r2SCAN+rVV10 predicts that HfO<sub>2</sub>:(Mg,Nb) in the polar Pca2₁ phase, on 6.25% and 12.5% of cation sites respectively (stress-free, one quasi-random Hf26Nb4Mg2O64 cell, uniform polarization reversal with oxygen crossing the cation planes, through Pbcm) has a volume per cation site at the transition state of 32.02 Å3 and a calculated E<sub>g</sub> (at the transition state) of 3.0 eV.

r2SCAN+rVV10 predicts that Pca2₁ HfO<sub>2</sub> with 12.5% Y on cation sites, compensated by vacancies on 3.12% of O sites ((111) film at -2% biaxial strain, one quasi-random Hf28Y4O62 cell, lowest unconstrained path found for polarization reversal in 32 formula units) has a volume per cation site at the transition state of 32.96 Å3 and a calculated E<sub>g</sub> (at the transition state) of 3.8 eV.

r2SCAN+rVV10 gives polar orthorhombic (Pca21) ZrO<sub>2</sub> with Ce on 12.5% of the cation sites (clamped to the polar phase's (001) plane at +2% biaxial strain, in its own lowest orientation, one quasi-random Zr28Ce4O64 cell) a volume/cation of 35.64 Å3 and a σ<sub>in</sub>-plane, mean (+ tensile, − compressive) of 5.7 GPa.

r2SCAN+rVV10 predicts that layered hexagonal (held flat) AlN with Mg on 25% of the cation sites and Hf on 25% of the cation sites, with the dopants filling whole columns along c (stress-free, Al24Mg12Hf12N48 cell) has a volume/cation of 22.71 Å3 and an axial ratio c/a of 1.276.

r2SCAN+rVV10 predicts that indium-doped wurtzite Zn<sub>0.67</sub>Mg<sub>0.33</sub>O (4.17% of the cation sites) with 2.08% compensating cation vacancies (stress-free, one quasi-random Zn29Mg16In2O48 cell) has a volume/cation of 23.61 Å3, an axial ratio c/a of 1.556 and a ū (cell-averaged internal parameter) of 0.3944.

r2SCAN+rVV10 gives polar orthorhombic (Pca21) HfO<sub>2</sub> with Ti on 6.25% of the cation sites ((001) film at +1% biaxial strain, one quasi-random Hf30Ti2O64 cell, lowest unconstrained path found for polarization reversal in 32 formula units) (remark: the saddle is unconfirmed) a volume per cation site at the transition state of 33.72 Å3 and a calculated E<sub>g</sub> (at the transition state) of 3.5 eV.

r2SCAN+rVV10 predicts that Pca2₁ Hf<sub>0.5</sub>Zr<sub>0.5</sub>O<sub>2</sub> with an uncompensated oxygen-vacancy concentration of 1.56% of the O sublattice ((111) film at +2% biaxial strain, one quasi-random Hf16Zr16O63 cell, lowest unconstrained path found for polarization reversal in 32 formula units) (remark: the saddle is unconfirmed) has a volume per cation site at the transition state of 33.84 Å3 and a calculated E<sub>g</sub> (at the transition state) of 1.8 eV.

r2SCAN+rVV10 gives (Be, O)-codoped rock-salt Al<sub>0.75</sub>Sc<sub>0.25</sub>N with 2.08% of the cations replaced by Be and 2.08% of the anions by O (stress-free, one quasi-random Al35Sc12BeN47O cell) a volume/cation of 18.12 Å3.

r2SCAN+rVV10 gives antipolar orthorhombic (Pbca) HfO2 with Y on 6.25% of the cation sites and compensating vacancies on 1.56% of the O sites (clamped to the polar phase's (001) plane at +2% biaxial strain, in its own lowest orientation, one quasi-random Hf30Y2O63 cell) a volume/cation of 33.98 Å3 and a σ<sub>in</sub>-plane, mean (+ tensile, − compressive) of 7.1 GPa.

r2SCAN+rVV10 gives layered hexagonal (held flat) AlN with O on 6.25% of the anion sites and compensating vacancies on 2.08% of the cation sites (clamped to the wurtzite phase's (0001) plane at +1% biaxial strain, Al47N45O3 cell) a volume/cation of 18.41 Å3, an axial ratio c/a of 1.380 and a σ<sub>in</sub>-plane, mean (+ tensile, − compressive) of -26.5 GPa.

r2SCAN+rVV10 predicts that layered hexagonal (held flat) AlN with Ca on 8.33% of the cation sites and Zr on 8.33% of the cation sites (clamped to the wurtzite phase's (0001) plane at -3% biaxial strain, one quasi-random Al40Ca4Zr4N48 cell) has a volume/cation of 21.17 Å3, an axial ratio c/a of 1.625 and a σ<sub>in</sub>-plane, mean (+ tensile, − compressive) of -34.1 GPa.

r2SCAN+rVV10 predicts that antipolar orthorhombic (Pbca) Hf0.5Zr0.5O2 with Al on 6.25% of the cation sites and H on 3.12% of the anion sites (stress-free, one quasi-random Hf15Zr15Al2O62H2 cell) has a volume/cation of 32.68 Å3.

r2SCAN+rVV10 gives tetragonal Hf<sub>0.75</sub>Zr<sub>0.25</sub>O<sub>2</sub>:Si (P42/nmc, Si at 3.12% of cations) (stress-free, one quasi-random Hf23Zr8SiO64 cell) (remark: the tetragonal cell is distorted, and is tetragonal only on average) a volume/cation of 33.25 Å3.

r2SCAN+rVV10 gives hexagonal wurtzite Al<sub>0.67</sub>Sc<sub>0.33</sub>N with a cation-site Si fraction of 4.17% and an anion-site C fraction of 4.17% (stress-free, one quasi-random Al30Sc16Si2C2N46 cell, lowest unconstrained path found for polarization reversal in 48 formula units) a volume per cation site at the transition state of 23.21 Å3, a c/a ratio in the transition-state geometry of 1.512 and a calculated E<sub>g</sub> (at the transition state) of 2.5 eV.